Calculated properties

Calculations on In₂Pt₈Te (space group P4/mmm, No. 123) with MACE-MPA-0 (machine-learned potential) yield a K_0 of 166 GPa.
With rigid-ion Morse (force field), we obtain for O₄SnZr (space group Cmmm, No. 65) a K_0 of 236 GPa.
With SevenNet-l3i5 (machine-learned potential), we obtain for AuFeMn₂O₆ (space group R3, No. 146) a K_0 of 150 GPa.
With PET-MAD-S 1.6 (machine-learned potential), we obtain for AlAsBSb (space group Pmm2, No. 25) a K_0 of 76 GPa.